HfW4Si3C8 (P3m1), +3% biaxial strain in the (0001) plane / SevenNet-0 (machine-learned potential) (remark: doubtful: it relaxed to a cell whose proportions differ from the given one's by over 8%) / energy relative to the unstrained cell: -37.39 meV/atom / mean in-plane stress, positive in tension: -11.14 GPa